Calculated properties

According to HISS, an In vacancy with one extra H atom near the interface between (001)-oriented bixbyite In2O3 and an amorphous Al2O3 overlayer (in bixbyite In2O3, 3.7 Å from interface 1) (remark: one site in one model; the same calculation in HSE06 missed its lab check) has a +2/+1 ionization level above the VBM of bixbyite In2O3 of 1.16 eV, a +1/-1 ionization level above the VBM of bixbyite In2O3 of 1.92 eV and a +1/-2 ionization level above the VBM of bixbyite In2O3 of 1.92 eV.